Simulation summary

Eliashberg theory (on r2SCAN's linear response, with PBEsol's spin-orbit correction) predicts that Y$_2$Re$_3$Ru (P6$_3$/mmc) has a γ (r2SCAN, with SOC correction if any) of 19.55 mJ/(mol K²), a T$_c$ (anisotropic Eliashberg, r2SCAN, any SOC correction included) of 4.9 K, an electron-phonon coupling strength from r²SCAN with any correction for spin-orbit interaction of 0.73, a r2SCAN-based isotropic Migdal–Eliashberg critical temperature corrected for spin-orbit interaction where applicable of 4.6 K, a r2SCAN pairing gap variation over the Fermi surface, with spin-orbit correction if any of 32 % and a London magnetic penetration depth of the defect-free crystal (r2SCAN plus any SOC correction) of 73 nm.

r2SCAN+rVV10 gives BeCdSi2P4 (I-4) a magnetic moment per atom of 0.00 Bohr magnetons per atom.

Meep, on r2SCAN+U with the gap of HSE06 predicts that Ba$_3$Mo$_2$O$_7$ (I4/mmm) has a wire-grid polarisation extinction ratio for 365 nm light of 4.2 dB and a pass-axis transmittance of the wire grid at 365 nm of 84 %.

a thermal average over PBEsol's bands (fitted to HSE06's) gives BaMg$_2$P$_2$ (P$\bar{3}$m1) a HSE06 conductivity effective mass of electrons of 0.412 m_e.

r²SCAN gives Dy$_3$AlS$_6$ (Cmc2$_1$) a density ρ of 5.17 g/cm³ and an energy relative to competing phases of -10 meV atom⁻¹.

r2SCAN+rVV10 predicts that the (110) surface plane of CdInSbTe (Pca2$_1$) has a surface energy γ of 0.42 J m⁻².

G₀W₀@r2SCAN gives TiTe$_3$ (P2$_1$/m) a quasiparticle band narrowing at the Fermi energy (G₀W₀ on top of r²SCAN) of -9 %, a width of the occupied bands in r²SCAN-based single-shot GW of 6.28 eV and a G_0W_0(r²SCAN) QP spectral weight Z at the Fermi energy of 0.678.

r²SCAN predicts that Sc$_3$Ga$_3$Al (C2/m) has a maximum on-site magnetic moment of 0.18 μB, a magnetization of 0.00 T, an absolute spin polarisation at the Fermi level of 0.00 % and an energy by which FM order is favored over the best competing order of -6 meV per magnetic atom.

r2SCAN+U gives Ni7O8 (Fm-3m) a density ρ of 6.27 g/cm³ and an energy relative to competing phases of -15 meV atom⁻¹.

r²SCAN gives LaNi$_3$Ge$_2$ (P6$_3$/mmc) a root-mean-square Fermi speed ⟨v_F²⟩^(1/2) of 4.88 10⁵ m/s, an ω$_p$,a of 5.03 eV, an intraband plasma frequency for b-axis polarisation of 5.03 eV and a plasma frequency for light polarized along c of 3.77 eV.

Meep, on r2SCAN gives MnFe$_2$Co (F$\bar{4}$3m) a dense L/S contrast of the mask of 93.9 % and a mask ΔBF between two pitches of 15.2 nm.

Boltzmann equation in r2SCAN, with Mg's mass set to 127.6 predicts that MgMnTe$_2$ (P$\bar{4}$m2) (temperature: 300, mass of: Mg, mass: 127.6) has a mean phonon Γ/ω at 300 K (r2SCAN BTE, atomic mass of one species altered) of 1.19 %, a share of κ$_{lat}$ due to interband phonon tunnelling at 300 K (r2SCAN, Boltzmann equation, mass substitution on one element) of 0.50 %, a four-phonon scattering fraction for heat-carrying modes at 300 K from the Boltzmann transport equation with r2SCAN and an altered atomic mass for one element of 20.5 % and a phonon MFP at 50% κ$_L$ accumulation at 300 K from the r2SCAN BTE with the atomic mass of one element modified of 183.7 nm.